PuCoC2 (space group Amm2), +2.25% biaxial strain in the (001) plane
functional: DFT (PBEsol)
lowest optical phonon at the zone centre (negative if imaginary): 162.9 cm⁻¹